Computed values

| crystal | symmetry | case | method | remark | result |
|---|---|---|---|---|---|
| Mo₃S₄Se₂ | P3m1 | on the lattice of Zr3S4Se2 | PBEsol+DMFT | - | maximum dynamically screened moment of a d shell in the paramagnetic state 1.561 μ_B; largest unscreened (instantaneous) d-shell local moment 2.292 μ_B; quasiparticle mass enhancement factor m*/mb 2.584 |
| Zr₂NbPd | P4/mmm | - | SCAN | - | cell volume per atom 19.1 Å3/atom |
| LaAuSe₂ | C2/m | - | r²SCAN | - | enthalpy of formation -1.40 eV/atom |
| La2ZnNiO6 | R-3 | on the lattice of La2ZnPtO6 | GW (G0W0@HSE06) | - | calculated direct gap Eg,dir 3.156 eV |
| FeGeN₂ | P6₃/mmc | - | r²SCAN | - | bulk modulus 164 GPa |
| MgCdHgSe₃ | Imm2 | - | PBEsol+D3(BJ) | - | calculated bandgap energy 0.50 eV |
| Sr₂ZnO₂Br₂ | C2/m | -1% biaxial strain in the (100) plane | r2SCAN+D3(BJ)-ATM | - | average high-frequency dielectric constant 3.525; direction-averaged n(0) 1.878 |
| InGeSb₂ | R3̄m | - | HSE06 | without LO-TO splitting | highest optical phonon frequency at Γ 130 1/cm |
| MgTiIrGa | F4̄3m | - | r²SCAN | - | hole effective mass (harmonic mean over directions) 0.675 m_e; Hill-averaged shear modulus GH 63.58 GPa; Young's modulus E in the Hill approximation 168.7 GPa; C11 195.1 GPa; C12 145.8 GPa |
| MoN₂F₄ | P1̄ | at 4 GPa | optB88-vdW | - | net magnetic moment μ 0.29 μB/atom |
| cubic double perovskite Sr₂MnTeO₆ | - | - | r²SCAN | not the ground state | net magnetic moment μ 0.50 μB/atom |
| MgCa2F6 | P-31m | +1.5% uniaxial strain along [0001] | GLLB-SC | doubtful: the differences between the cells may be largely numerical noise or rounding | calculated bandgap energy 12.68 eV |